Calculated properties

PET-OMAD-S+D3(BJ) (machine-learned potential) predicts that CuInGeS4 (I-4) has an isotropic shear modulus μ (Hill approximation) of 22.78 GPa, an aggregate Young's modulus Y (VRH) of 58.69 GPa, an elastic stiffness coefficient c11 of 65.52 GPa, an elastic stiffness coefficient c12 of 28.54 GPa, an elastic stiffness coefficient c13 of 41.39 GPa and an elastic stiffness coefficient c33 of 64.71 GPa.
PET-OMat-S (machine-learned potential) predicts that MnIr8 (I4/mmm) has an isotropic shear modulus μ (Hill approximation) of 197.9 GPa, an aggregate Young's modulus Y (VRH) of 475.8 GPa, an elastic stiffness coefficient c11 of 567.2 GPa, an elastic stiffness coefficient c12 of 80.16 GPa, an elastic stiffness coefficient c13 of 162.4 GPa and an elastic stiffness coefficient c33 of 453.4 GPa.
DFT-r2SCAN predicts that Mg2AgGaSeS3 (Cm) has an isotropic shear modulus μ (Hill approximation) of 20.27 GPa, an aggregate Young's modulus Y (VRH) of 54.76 GPa, a Hill-averaged Poisson ratio of 0.351, a longitudinal wave velocity of the polycrystalline aggregate of 4.917 km/s and a shear sound speed (polycrystalline) of 2.359 km/s.
DFT-PBEsol predicts that CaBi2O6 (P-31m) has an isotropic shear modulus μ (Hill approximation) of 40.39 GPa, an aggregate Young's modulus Y (VRH) of 104.9 GPa, an elastic stiffness coefficient c11 of 188.0 GPa, an elastic stiffness coefficient c12 of 98.44 GPa, an elastic stiffness coefficient c13 of 52.63 GPa and an elastic stiffness coefficient c33 of 85.75 GPa.
PET-OMat-S+D3(BJ) (machine-learned potential) predicts that Hf2SnS5Se (P3m1) has an isotropic shear modulus μ (Hill approximation) of 26.71 GPa, an aggregate Young's modulus Y (VRH) of 65.75 GPa, an elastic stiffness coefficient c11 of 137.0 GPa, an elastic stiffness coefficient c12 of 33.76 GPa, an elastic stiffness coefficient c13 of 11.74 GPa and an elastic stiffness coefficient c33 of 42.69 GPa.
SevenNet-l3i5 (machine-learned potential) gives Hf2V3N5 (P-6m2) an isotropic shear modulus μ (Hill approximation) of 91.39 GPa, an aggregate Young's modulus Y (VRH) of 247.8 GPa, an elastic stiffness coefficient c11 of 388.9 GPa, an elastic stiffness coefficient c12 of 227.6 GPa, an elastic stiffness coefficient c13 of 188.7 GPa and an elastic stiffness coefficient c33 of 632.5 GPa.
SevenNet-0 (machine-learned potential) predicts that BaYO6I (P312) has an isotropic shear modulus μ (Hill approximation) of 30.19 GPa, an aggregate Young's modulus Y (VRH) of 79.12 GPa, an elastic stiffness coefficient c11 of 150.9 GPa, an elastic stiffness coefficient c12 of 83.99 GPa, an elastic stiffness coefficient c13 of 40.08 GPa and an elastic stiffness coefficient c33 of 69.47 GPa.
SevenNet-0 (machine-learned potential) predicts that YAl2Ga6 (P6/mmm) has an isotropic shear modulus μ (Hill approximation) of 7.86 GPa, an aggregate Young's modulus Y (VRH) of 22.62 GPa, an elastic stiffness coefficient c11 of 77.48 GPa, an elastic stiffness coefficient c12 of 67.80 GPa, an elastic stiffness coefficient c13 of 47.42 GPa and an elastic stiffness coefficient c33 of 72.58 GPa.